DFT results

Ca4Sn3GeN8 [R-3m] was studied in r²SCAN shifted to the HSE06 gap, where its refractive index at long wavelengths equals 2.50, its electronic permittivity equals 6.26, its refractive index at 589 nm equals 2.62, its birefringence at long wavelengths equals 0.109, its birefringence at 589 nm equals 0.107 and its onset of direct absorption at 1 per μm equals 2.70 eV.

Ba3Ta2MoO9 [P-3m1] was studied in r²SCAN+U, where its states at the Fermi level equals 0.12 per eV per atom.

Within r2SCAN, monoclinic CsIn₅S₈ [C2/m, #12] is found to have an electrons per atom (filled shells, Cs 5p) of 6.0, a band centre from the valence band top (filled shells, Cs 5p) of -7.54 eV, an electrons per atom (filled shells, In 5s) of 0.9, a band centre from the valence band top (filled shells, In 5s) of -5.50 eV, an electrons per atom (filled shells, In 5p) of 1.5 and an electrons per atom (filled shells, S 3p) of 4.7.

tetragonal Ti₄NiSi [P4/mcc, #124] was studied in r2SCAN, where its unscreened plasma energy of free electrons equals 2.05 eV, its least unscreened plasma energy over polarisations equals 1.94 eV, its lowest plasmon equals 16.80 eV, its plasmonic quality −ε1/ε2 at 633 nm equals 0.05, its sunlight absorbed by an opaque piece equals 43 % and its daylight through a 10 nm film equals 25 %.

Within r2SCAN, orthorhombic Ti₃Mo₂Zn [Cmmm, #65] is found to have a wavelength (dip in reflectance) of 400 nm and a reflectance (dip in reflectance) of 51 %.

orthorhombic BaAg₂SiO₄ [I222, #23] was studied in r²SCAN shifted to the HSE06 gap, where its refractive index at long wavelengths equals 1.95, its electronic permittivity equals 3.81, its refractive index at 589 nm equals 2.00, its birefringence at long wavelengths equals 0.022, its birefringence at 589 nm equals 0.024 and its onset of direct absorption at 1 per μm equals 3.53 eV.

Within r2SCAN, trigonal La₂Cu₄ZnSn [P3̄m1, #164] is found to have a states at the Fermi level per eV per atom of its element (La 5d) of 1.40, a states at the Fermi level per eV per atom of its element (La 4f) of 0.10, a states at the Fermi level per eV per atom of its element (Cu 3d) of 0.094, a states at the Fermi level per eV per atom of its element (Zn 3d) of 0.008, a states at the Fermi level per eV per atom of its element (Sn 5s) of 0.025 and a states at the Fermi level per eV per atom of its element (Sn 5p) of 0.54.

monoclinic Ca₂Cu₃Ge₂ [C2/m, #12] was studied in r2SCAN, where its bulk modulus equals 71 GPa.

Within HSE06, trigonal BiCo(PO₄)₂ [P3̄m1, #164] is found to have a computed band gap of 2.24 eV.

triclinic GdWO₄Br [P1̄, #2] was studied in r2SCAN, where its mean Bader basin volume (Gd) equals 15.0 Å³, its mean Bader basin volume (W) equals 11.2 Å³, its mean Bader basin volume (O) equals 16.3 Å³ and its mean Bader basin volume (Br) equals 36.2 Å³.

Within r2SCAN, cubic MgNi₄Cu [F4̄3m, #216] is found to have a plasma frequency of 4.48 eV, a rms Fermi velocity of 3.93 ×10⁵ m/s, a resistivity times mean free path of 10.5 ×10⁻¹⁶ Ω m² and a spin polarisation of current of 8 %.

Within HSE06, hexagonal FrSnSb [P6₃mc, #186] is found to have a computed band gap of 0.42 eV.

Within r2SCAN, hexagonal Nb₂Fe₃Ge [P6₃/mmc, #194] is found to have a colour CIELAB (L*) of 80, a colour CIELAB (a*) of -3, a colour CIELAB (b*) of 2 and a colour CIELAB (C*) of 4.

The 193Ir Mössbauer resonance in hexagonal Mg₆IrGa₂ [P6̄2m, #189] was studied in r2SCAN, where its isomer shift against Ir metal (Ir) equals 0.12 mm/s.

hexagonal YNi₂Zn [P6₃/mmc, #194] was studied in r2SCAN, where its reflectance (450 nm) equals 53 %, its reflectance (550 nm) equals 59 %, its reflectance (633 nm) equals 58 % and its reflectance (650 nm) equals 59 %.

orthorhombic Sc₃Ni [Pnma, #62] was studied in r2SCAN, where its formation energy equals -0.26 eV per atom.

Within r2SCAN, orthorhombic CaAg₂TeSe₄ [Imma, #74] is found to have a formation energy of -0.56 eV per atom.

monoclinic BaSn₂S₃ [Pm, #6] was studied in r²SCAN+rVV10, where its mean Bader basin volume (Ba) equals 25.5 Å³, its mean Bader basin volume (Sn) equals 23.9 Å³ and its mean Bader basin volume (S) equals 29.0 Å³.

Within r2SCAN, CaPdCuP2 [I-4m2] is found to have a colour CIELAB (L*) of 70, a colour CIELAB (a*) of 0.00, a colour CIELAB (b*) of 3 and a colour CIELAB (C*) of 3.

Within r²SCAN+rVV10, triclinic C₅H₉BrI₅N₅O [P1̄, #2] is found to have an electrons per atom (filled shells, N 2p) of 3.3, a band centre from the valence band top (filled shells, N 2p) of -6.57 eV, an electrons per atom (filled shells, I 5p) of 5.1, a band centre from the valence band top (filled shells, I 5p) of -1.55 eV, an electrons per atom (filled shells, Br 4p) of 5.7 and a band centre from the valence band top (filled shells, Br 4p) of -1.21 eV.

monoclinic Sr₂Pt₂Zn₃ [C2/m, #12] was studied in r2SCAN, where its bulk modulus equals 68 GPa.

monoclinic Ca₃Ag₂Sn₄ [C2/m, #12] was studied in r2SCAN (remark: metallic, and in good metals electrons carry most of the heat), where its bulk over shear modulus equals 2.09, its longitudinal sound speed equals 3.80 km/s, its transverse sound speed equals 2.05 km/s, its mean sound speed equals 2.29 km/s, its Debye temperature equals 229 K and its minimum lattice thermal conductivity equals 0.50 W/(m K).

monoclinic KSnVTe₄ [Pm, #6] was studied in r²SCAN+rVV10, where its field gradient Vzz (V) equals -6.45 ×10²¹ V/m², its field gradient's asymmetry (V) equals 0.80, its quadrupole coupling size (V) equals 8.11 MHz and its highest NQR line (V) equals 1.62 MHz.

Within r²SCAN+rVV10, orthorhombic ScSbTe [Pnma, #62] is found to have a bulk over shear modulus of 1.71, a longitudinal sound speed of 4.36 km/s, a transverse sound speed of 2.50 km/s, a mean sound speed of 2.77 km/s, a Debye temperature of 282 K and a minimum lattice thermal conductivity of 0.61 W/(m K).